Q: What does LAK on r²SCAN geometries give for the metal atom (of those within 4 Å) whose 1s level changes most at an O vacancy (charge +2) in amorphous gallium zinc oxide with an atomic Ga:Zn ratio of 1:1 (remark: such values missed their lab check; a learned potential made the glass; most sites include a lasting rearrangement of the glass)?
A: The zinc-67 quadrupolar coupling magnitude C_Q averaged across 27 sites where the atom is zinc is 33.2 MHz, the smallest absolute ⁶⁷Zn NQCC (C_Q) of 27 sites with Zn in that position is 9.5 MHz, the 27-site maximum of the magnitude of C_Q = eQV_zz/h for Zn-67 where the atom in question is Zn is 56.4 MHz, the 1σ width of the distribution of zinc-67 quadrupolar coupling (C_Q) magnitudes over 27 Zn sites is 14.3 MHz, the ⁶⁷Zn NQCC magnitude abs(C_Q), averaged over the 7 sites where it is bonded to 3 O is 52.5 MHz and the ⁶⁷Zn NQCC magnitude abs(C_Q), averaged over the 20 sites where it is bonded to 4 O is 26.5 MHz.